* amorphous InGaZnO4 (cooled at 270 K/ps), Zn atom (bonded to 3 O at 1.85 to 2.01 Å), defect-free, quenched sample 1: DFT-r2SCAN (remark: such values missed their lab check; a learned potential made the glass) QCC C_Q for Zn-67 50.0 MHz, asymmetry η_Q of the quadrupole coupling tensor 0.52